Computed values

With SevenNet-l3i5 (machine-learned potential), we obtain for Ca2PbO4 (I4/mmm) a lowest optical phonon frequency at Γ (imaginary shown as negative) of -133.3 1/cm.
Calculations on XeF4 (I4/m, #87) (at 8 GPa) with DD-r2SCANH yield a calculated minimum direct band gap of 6.670 eV.
Calculations on ZrP12 (Fm-3m) with HSE06 hybrid DFT yield a density of states within about 0.4 eV of the Fermi energy of 0.649 states/eV per atom.
Calculations on La2Pd3Au4 (Fmmm, #69) (-2% (100) biaxial strain) with r2SCAN meta-GGA yield an average volume per atom of 19.6 A^3/atom.